monoclinic HfO2 (P21/c), interstitial Ta, charge 0, spin 1/2, about C1 symmetry, nucleus: Ta with 6 O at 2.07 to 2.35 Å and 3 Hf at 2.60 to 2.83 Å, part of the defect and with the most spin; DD-PBE0 on HSE06 geometries (remark: transition-metal guests' couplings missed their lab check; the orbital term is left out, and may be large; the isotropic part lacks core polarization); dipolar hyperfine coupling constant of ¹⁸¹Ta (T in A∥ = a$_{iso}$ + 2T): 108 MHz
the gas-phase addition VOCl3 + H2 → VH(OH)Cl3; ωB97M-V//ωB97X-D3(BJ) (remark: not checked against measurements); singlet TS enthalpy relative to isolated reactants (T = 298 K): 196.1 kJ mol⁻¹
reaction of adsorbed NH$_{2}$ with adsorbed O to give adsorbed NH and adsorbed OH on Ni-terminated δ-Ni$_{2}$Si(100), indexed with b < a < c; harmonic transition-state theory on RPBE//rev-vdW-DF2 (remark: a lower minimum lies just before the saddle); log10(k$_{f}$/s⁻¹) at 200 °C, per site at unit coverages: 4.7; log10(k$_{f}$/s⁻¹) at 300 °C, per site at unit coverages: 6.3; log10(k$_{f}$/s⁻¹) at 400 °C, per site at unit coverages: 7.4
bare Ru(0001), methoxo(methyl)bis(methylcyclopentadienyl)hafnium adsorbed on a full inhibitor layer of trimethoxy(propyl)silane (bound by Si(nPr)(OMe)3 → SiC6H15O3* + ½ H2; 1.9 per nm²), 1.57 nm² cell; rev-vdW-DF2//r²SCAN+rVV10 (remark: not checked against measurements); molecular adsorption energy (negative if bound): -0.67 eV
low-density non-crystalline InGaZnO$_{4}$ (mass density 4.75 g/cm³), In atom (neighbours O at 2.03, 2.12 and 2.16 Å; H at 1.71 Å; nearest metal Zn at 3.03 Å; 1.71 Å from the defect) at an O vacancy holding two H (charge +2; as one H on metal and a hydroxyl; the missing O was bonded to 2 In and 1 Zn; nearest metals In at 2.0 Å, Zn at 2.5 Å, Zn at 2.8 Å, Zn at 3.7 Å and Ga at 4.0 Å); r²SCAN ΔSCF (remark: not checked against measurements; a learned potential made the glass; includes a lasting rearrangement of the glass; without the cell's charged background, about 0.2 eV higher per unit of positive charge); In 3d BE shift vs. mean In BE of the defect-free film: 0.23 eV
SiC (P63mc), single Shockley stacking fault (4,2) on (0001), 6H polytype, Zhdanov numbers counted towards the Si face, under 3% compressive strain along the plane's normal, counting the work against that constant stress, repeated every 44 Å; HSE06 on r²SCAN geometries (remark: not checked against measurements); calculated energy gap E$_{g}$ of the pristine crystal (no fault): 2.748 eV
B2 AlRu, Mn dopant on a Ru site (Mn$_\text{Ru}$); DFT (PBEsol) (remark: not checked against measurements); relaxation volume: 0.3 Å³; local magnetic moment on the solute atom: 2.8 Bohr magnetons; ΔM$_{tot}$ (defective minus pristine cell): 2.6 Bohr magnetons; rate of change of formation energy with (001) in-plane biaxial tensile strain: -4 meV/%; formation energy change per unit tensile strain under [100] uniaxial stress: -1 meV/%
AlRh (#221), off-center C on Rh's site; r2SCAN meta-GGA; point-defect relaxation volume from a 216-site supercell calculation: 0.9 Å³; d$_{min}$(defect–Al): 2.00 Å; Δr(C), displacement of the defect atom from the site centre: 1.13 Å; net atomic charge of the C defect atom from Bader analysis: -2.43 e
cleavage of the Si–Ge bond by aqueous OH⁻ in the SiHF$_{2}$-GeH$_{3}$ cluster model of SiGe, plus 3 explicit H2O, etchant conc. 1 M, proceeding associatively; r²SCAN-D4/SMD//B3LYP-D4 (remark: this method missed its lab check; no saddle was found, so a constrained structure stands in for it); Gibbs free energy difference ΔG at 25 °C of transition state 1 (Si-O formation accompanied by H transfer) with respect to the sum of the isolated reactants: 36.0 kJ mol⁻¹
Si–C bond cleavage in the SiC or SiCO cluster model Si(OH)$_{3}$-CH$_{2}$SiH$_{3}$ by H$_{3}$PO$_{4}$ in aqueous solution, 3 additional explicit water molecules, 1 M etchant, dissociative pathway; ωB97M-V/SMD//B3LYP-D4 (remark: this method missed its lab check); gas-phase electronic energy term in the Gibbs free energy barrier ΔG‡ at 25 °C: 1.6 kJ mol⁻¹; continuum solvation correction ΔΔG_solv to the free-energy barrier at 25 °C: 76.1 kJ mol⁻¹; zero-point energy contribution to the Gibbs free energy of activation at 25 °C: 11.3 kJ mol⁻¹; thermal enthalpy contribution to ΔG‡ at 25 °C: -2.9 kJ mol⁻¹; entropy correction (-TΔS) to the Gibbs activation energy at 25 °C: 61.4 kJ mol⁻¹
CeO2 (Fm-3m), fluorite-type structure, in tension along [111], other stresses relaxed; RPBE; true stress at 15% elongation: 6.69 GPa
hydroxylated m-ZrO$_{2}$($\bar{1}$11) with 4.5 bridging OH/nm², band of the bend of OH bonded to two Zr (the higher in wavenumber of 2 such; 6 modes per cell), lateral cell size 1.3 nm²; DFT (PBEsol) (remark: not checked against measurements); infrared intensity I$_{⊥}$ (per cell, field perpendicular to the surface plane): 85 km/mol
RhCl(CO)$_{2}$ on B-precovered Rh(111) (23.8 B/nm²), simulation cell of 1.01 nm² in the surface plane; rev-vdW-DF2 (remark: this method missed its lab check on clean surfaces; the surface itself rearranges; an adsorbed state may be short-lived; it may split as it lands; the layer has a lower arrangement that the search missed); chemisorption or physisorption energy (negative if bound): -4.09 eV; change in adsorbate binding energy from the clean surface (positive = weakened, negative = strengthened): -0.51 eV
RuH2(PF3)4 adsorbed on Ru/Si-terminated CsCl-type RuSi(110); r²SCAN+rVV10//rev-vdW-DF2 (remark: the same calculation in rev-vdW-DF2 missed its lab check); chemisorption or physisorption energy (negative if bound): -1.14 eV; formation energy (reference phases: Ru(s), HF(g), PH$_{3}$(g), H$_{2}$(g)): -9.92 eV
clean Mo(110), reaction Ru(EtCp)2 → Ru(EtCp)* + EtCp* (Ru(EtCp)2 = bis(ethylcyclopentadienyl)ruthenium), lateral cell area: 1.12 nm²; rev-vdW-DF2//r²SCAN+rVV10 (remark: r2SCAN+rVV10 missed its lab check on barriers; a higher saddle may lie on the way; crowded by its periodic images); E$_{TS}$ relative to the separated reactants: -2.16 eV
amorphous form of HfOF$_{2}$, reaction Hf* + 4 F* + 4 Hhfac(g) → Hf vacancy + Hf(hfac)4(g) + 4 HF(g) at a top Hf atom (originally bonded to 6 F), lateral cell area of 1.39 nm²; ωB97M-V//r²SCAN+rVV10 (remark: r2SCAN+rVV10 missed its lab check on which materials etch; one site of one small amorphous model); overall energy of reaction per atom etched: 2.09 eV
CuAl2 (I4/mcm), free-standing 0.5 nm thick (100) film, 5 atomic layers, both faces Al-terminated and cut 1.09 Å above the next Al layer, 300 K, current along [010]; PBEsol on rescaled r²SCAN geometries (remark: not checked against measurements); G$_{ball}$/W (ΔE$_{F}$ = -0.2 eV): 9.16 G₀/nm; G$_{ball}$/W (ΔE$_{F}$ = -0.1 eV): 8.96 G₀/nm; G$_{ball}$/W (ΔE$_{F}$ = +0.1 eV): 7.98 G₀/nm; G$_{ball}$/W (ΔE$_{F}$ = +0.2 eV): 7.79 G₀/nm
cleavage of the Si-N bond in SiH$_{2}$(NH$_{2}$)-NHSiH$_{3}$ (a model cluster for hydrogen-rich silicon nitride or polysilazane) by aqueous H$_{3}$PO$_{4}$, plus 3 explicit H2O, etchant conc. 1 M, proceeding associatively; ωB97M-V/SMD//B3LYP-D4 (remark: this method missed its lab check; probably overstates the barrier, as another protonated group would leave first; ωB97M-V's Si-N barriers are far below those from measured etch rates); gas-phase electronic energy term in the Gibbs free energy barrier ΔG‡ at 25 °C: 118.4 kJ mol⁻¹; continuum solvation correction ΔΔG_solv to the free-energy barrier at 25 °C: -77.0 kJ mol⁻¹; zero-point energy contribution to the Gibbs free energy of activation at 25 °C: -8.0 kJ mol⁻¹; thermal enthalpy contribution to ΔG‡ at 25 °C: -3.7 kJ mol⁻¹; entropy correction (-TΔS) to the Gibbs activation energy at 25 °C: 7.2 kJ mol⁻¹
TiN (Fm-3m), Co migration by the interstitial mechanism; r2SCAN meta-GGA (remark: not checked against measurements); E$_{m}$ (3D): 1.13 eV; E$_{sol}$ of Co at the highest saddle point (μ_Co = E$_{bulk}$): 7.29 eV
cubic InP (#216), Ru interstitial (Ru$_\text{i}$), using elemental reference phases for the atomic chemical potentials; r²SCAN+rVV10 with HSE06 band edges (remark: a lower state may be missing; not checked against measurements); formation energy (E$_{F}$ = E$_{g}$/2): 3.03 eV; stable charge state q at midgap E$_{F}$: 1 e
amorphous SiO$_{2}$ with 4.1 OH per 100 Å² of surface, trichloro(cyclopentadienyl)hafnium adsorbed on a full inhibitor layer of acetic acid (bound by AcOH + OH* → C2H3O2* + H2O; 3.4 per nm²), at a gas pressure of 10 Pa, in a 1.45 nm² simulation cell; transition-state theory on optB88-vdW//r²SCAN+rVV10 (remark: not checked against measurements; one patch of a glass that a learned potential made; the slab has a lower form; with estimated vibrations); log10 of the equilibrium fractional coverage by the intact molecule at 250 °C, ignoring reactions: -5.8
Hf in place of Zr at the 180° domain wall on (110) in polar orthorhombic (Pca21) Hf0.5Zr0.5O2, with the tetragonal pattern reversed and the polar layers in register, cations ordered in planes that alternate along c, charge 0, defect at (0, 0.5, 0.5) of the non-polar parent's cell, one defect per 74 Å² of wall, wall moving with oxygen crossing the cation plane; HSE06 on r²SCAN+rVV10 geometries (remark: not checked against measurements; depends on the cell's width); barrier to the wall stepping through the defect in the more favorable direction: 0.299 eV; E$_{b}$ (wall step through the defect, harder direction): 0.302 eV; largest overall uphill energy for the domain wall to get past the defect, easier of the two directions: 0.299 eV; ΔE$_{barrier}$ for the DW to pass the defect, overall, harder direction: 0.302 eV; DW migration barrier, defect-free, same wall area: 0.283 eV
gas-phase dissociation GaH2(NEt2)⁺ → GaH(NEt2) + H⁺; ωB97M-V//ωB97X-D3(BJ) (remark: not checked against measurements); D(0 K): 9.23 eV
bcc Mo(001) / bcc W(001) junction, bottom → top, ε$_{max}$ = 0.3%, close-packed rows ∥; RPBE (remark: the same calculation in r2SCAN missed its lab check; an idealized interface); W$_{ad}$ (W on Mo): 6.67 J m⁻²
clean Al(111), etch step SF6(g) → 3 F (each on 1 Al) + SF3 (near the surface, with no covalent bond to it), where the SF3 is held as a cation (SF6 breaking its S-F bond), lateral cell area of 1.10 nm²; RPBE//r²SCAN+rVV10 (remark: not checked against measurements); adsorption energy E$_{ads}$ prior to reaction, with negative values for exothermic adsorption: 0.06 eV; product energy with respect to the separated reactants: -4.37 eV
hydroxylated bixbyite In$_{2}$O$_{3}$(111) slab carrying 3.4 bridge-bonded OH per nm², band of the umbrella of CH3 bonded to Si (3 modes per cell) at the reacting site after the step O-H* + SiMe3(NMe2) → O-SiMe3* + HNMe2, lateral cell size 1.8 nm²; DFT (PBEsol) (remark: not checked against measurements; the product may have lower forms; rough, from few k-points); total in-plane IR intensity per cell (both components added): 100 km/mol
Ti on W's site beside O on Se's site in free-standing monolayer 2H-WSe2; rev-vdW-DF2 (remark: not checked against measurements); binding energy for neutral pair from neutral constituents (positive if bound): 0.38 eV
Ru adatom on a freestanding 2H-MoSe$_{2}$ monolayer; rev-vdW-DF2 (remark: the same atoms are lower as another defect; such values missed their lab check); transition level ε(+/0) measured from the VBM: 0.15 eV; transition level ε(+/0) measured down from the CBM: 1.35 eV; ε(+1/0) vs. vacuum: -5.39 eV; transition level ε(0/−) measured from the VBM: 1.20 eV; transition level ε(0/−) measured down from the CBM: 0.30 eV; ε(0/-1) vs. vacuum: -4.34 eV
the reaction CCCCC* → CCCC* + C* on Si-terminated Mo3Si(110); rev-vdW-DF2 (remark: the barrier may be far too high, as the path may not begin at the reactant's lowest pose); stretched C–C distance of the dissociating bond in the transition state: 2.10 Å; magnitude of the imaginary vibrational wavenumber at the saddle point, slab kept rigid: 297 cm-1; q$_{Bader}$(ads) at the TS: -4.54 e; ZPE(TS) − ZPE(reactant state): -0.08 eV
an adlayer of NH3 on Ir(111), 1.03 nm² cell; rev-vdW-DF2; mean adsorption energy per adsorbate at 7.8 per nm² (negative values mean binding): -0.60 eV
the aqueous oxidation of the Si-Ge bond of SiH2F-GeH3 (a cluster model of SiGe) by HO2⁻, 3 further explicit waters, etchant at 1 mol/L, multistep oxidation; PBE0-D3(BJ)/SMD//B3LYP-D4 (remark: this method missed its lab check; no saddle was found, so a constrained structure stands in for it; in ωB97M-V/SMD it lies below a neighboring minimum, so is no barrier from that side); Gibbs free energy of the first transition state (Si-O bond formation) relative to the separated reactants at 25 °C: 17.4 kJ mol⁻¹
amorphous multicomponent oxide with In, Ga and Zn cations in a mole ratio of 1:1:2, O atom (bonded to 2 In and 1 Ga; 3.50 Å from the defect) at interstitial H (charge +1; as a hydroxyl; nearest metals Zn at 2.3 Å, Ga at 2.4 Å, Ga at 2.7 Å, Zn at 2.9 Å and Zn at 3.1 Å); LAK on r²SCAN geometries (remark: such values missed their lab check; a learned potential made the glass; includes a lasting rearrangement of the glass); ¹⁷O NMR quadrupolar coupling parameter C_Q: 5.65 MHz